Calculated properties

[r²SCAN] Ca2ScRuO6 in P21/c: net moment = 0.00 μB/atom
[r²SCAN] Y4Al2O in I4/mmm: net moment = 0.00 μB/atom
[r²SCAN] δ-Ni2Si: net moment = 0.00 μB/atom
[r²SCAN] Mn3As (manganese arsenide) in No. 63: net moment = 0.00 μB/atom